* ordered SnTe<sub>0.25</sub>S<sub>1.75</sub> (space group P3m1): HISS+SOC calculated direct gap E<sub>g</sub>,dir 1.597 eV
* ordered W<sub>0.5</sub>Mo<sub>0.5</sub>Te<sub>1.5</sub>Se<sub>0.5</sub>, 2D sheet: PBEsol (remark: doubtful) conduction band minimum below the vacuum level 3.61 eV
* Ru<sub>3</sub>IrCu<sub>2</sub>Al<sub>6</sub> (space group P4mm), neutral Ru<sub>Al</sub> (site 4 of 6), 48-atom supercell, elemental reference states: SG4 (remark: doubtful: it includes the strain energy of another functional's geometry) defect formation energy 2.14 eV
* PdNiCu (space group I4mm), neutral Cu vacancy, 27-atom cell: r2SCAN density of states within about 0.4 eV of the Fermi energy 0.947 states/eV per atom, DOS spin polarization near E<sub>F</sub> -61.70 %, largest local magnetic moment (spin contribution) 0.841 Bohr magnetons
* ScZrZn2 (space group Fm-3m): LDA volume 17.3 A^3/atom
* Ba<sub>2</sub>Nb<sub>5</sub>O<sub>9</sub> (space group P4/mmm), Au<sub>Nb</sub> (5-fold site), 1/10 substitution: HSE06 density of states within about 0.4 eV of the Fermi energy 0.085 states/eV per atom
* Y3RuIn3Ge2 (space group P-62m), (10-10) surface, 12.5 Å film: PBEsol γ<sub>surf</sub> 1.22 J/m2
* (001)-oriented NbCoSi surface (space group P4/nmm), 18.5 Å slab: PBEsol density of states within about 0.2 eV of the Fermi energy 0.500 states/eV per atom